Calculated properties

When NbZrC$_{2}$ [R-3m] is calculated with DFT-r2SCAN (remark: metallic, and in good metals electrons carry most of the heat), the electronic thermal conductivity LσT at room temperature (Wiedemann–Franz) is 32 W/m·K, the B/G ratio is 1.37, the longitudinal sound velocity v$_{L}$ is 8.65 km/s, the S-wave velocity V$_{S}$ is 5.26 km/s, the average sound velocity is 5.81 km/s, the Debye characteristic temperature is 753 K and the theoretical minimum κ$_{L}$ is 2.0 W/m·K.

We ran DFT-r2SCAN on AlCu$_{2}$Sr [P6$_{3}$/mmc] (remark: metallic, and in good metals electrons carry most of the heat) and found that its electronic thermal conductivity LσT at room temperature (Wiedemann–Franz) is 70 W/m·K, its B/G ratio is 1.94, its longitudinal sound velocity v$_{L}$ is 4.57 km/s, its S-wave velocity V$_{S}$ is 2.53 km/s, its average sound velocity is 2.82 km/s, its Debye characteristic temperature is 303 K and its theoretical minimum κ$_{L}$ is 0.70 W/m·K.

When LiC6 [P6/mmm] is calculated with DFT-r2SCAN (remark: metallic, and in good metals electrons carry most of the heat), the electronic thermal conductivity LσT at room temperature (Wiedemann–Franz) is 220 W/m·K, the B/G ratio is 1.28, the longitudinal sound velocity v$_{L}$ is 12.2 km/s, the S-wave velocity V$_{S}$ is 7.53 km/s, the average sound velocity is 8.31 km/s, the Debye characteristic temperature is 1214 K and the theoretical minimum κ$_{L}$ is 3.7 W/m·K. Experiment gives it a Debye temperature of 710 K (calorimetric, stage 1, low-temperature specific heat).

When titanium diarsenide [Pnnm] is calculated with DFT-r2SCAN (remark: metallic, and in good metals electrons carry most of the heat), the electronic thermal conductivity LσT at room temperature (Wiedemann–Franz) is 8.6 W/m·K, the B/G ratio is 1.50, the longitudinal sound velocity v$_{L}$ is 5.79 km/s, the S-wave velocity V$_{S}$ is 3.44 km/s, the average sound velocity is 3.81 km/s, the Debye characteristic temperature is 440 K and the theoretical minimum κ$_{L}$ is 1.1 W/m·K.

We ran DFT-r2SCAN on CdPt$_{2}$Ca$_{2}$ [Immm] (remark: metallic, and in good metals electrons carry most of the heat) and found that its electronic thermal conductivity LσT at room temperature (Wiedemann–Franz) is 68 W/m·K, its B/G ratio is 2.59, its longitudinal sound velocity v$_{L}$ is 3.75 km/s, its S-wave velocity V$_{S}$ is 1.89 km/s, its average sound velocity is 2.12 km/s, its Debye characteristic temperature is 225 K and its theoretical minimum κ$_{L}$ is 0.53 W/m·K.

We ran DFT-r2SCAN on Hf$_{5}$ScN$_{6}$ [C2/m] (remark: metallic, and in good metals electrons carry most of the heat) and found that its electronic thermal conductivity LσT at room temperature (Wiedemann–Franz) is 46 W/m·K, its B/G ratio is 1.57, its longitudinal sound velocity v$_{L}$ is 6.40 km/s, its S-wave velocity V$_{S}$ is 3.76 km/s, its average sound velocity is 4.16 km/s, its Debye characteristic temperature is 549 K and its theoretical minimum κ$_{L}$ is 1.5 W/m·K.

When Co$_{2}$YSi$_{2}$ [I4/mmm] is calculated with DFT-r2SCAN (remark: metallic, and in good metals electrons carry most of the heat), the electronic thermal conductivity LσT at room temperature (Wiedemann–Franz) is 60 W/m·K, the longitudinal sound velocity v$_{L}$ is 7.07 km/s, the S-wave velocity V$_{S}$ is 4.24 km/s, the average sound velocity is 4.69 km/s, the Debye characteristic temperature is 574 K and the theoretical minimum κ$_{L}$ is 1.5 W/m·K.

We ran DFT-r2SCAN on ordered Ta$_{0.5}$Nb$_{0.5}$W$_{3}$ [Cmmm] (remark: metallic, and in good metals electrons carry most of the heat) and found that its electronic thermal conductivity LσT at room temperature (Wiedemann–Franz) is 160 W/m·K, its B/G ratio is 2.23, its longitudinal sound velocity v$_{L}$ is 5.11 km/s, its S-wave velocity V$_{S}$ is 2.71 km/s, its average sound velocity is 3.03 km/s, its Debye characteristic temperature is 355 K and its theoretical minimum κ$_{L}$ is 0.91 W/m·K.